r2SCAN+U predicts that triclinic Sr16Cu8O23 (P-1, #2) has a density of 5.43 g/cm³ and an energy above competing phases of 13 meV/atom.
Experiment gives Zn3(PO4)2 (C2/c) a density of 3.83 g/cm³ (monoclinic). PBEsol gives alpha-Zn3(PO4)2 (C2/c) a density of 3.78 g/cm³ and an energy above competing phases of -24 meV/atom.
r2SCAN+D4 predicts that hexagonal MoPo2 (P63/mmc, #194) has a density of 10.10 g/cm³ and an energy above competing phases of 68 meV/atom.
r2SCAN predicts that La4NiOs6Pt (R-3m) has a density of 14.22 g/cm³, a cohesive energy of 6.50 eV/atom and a states at Fermi level of 0.433 per eV per atom.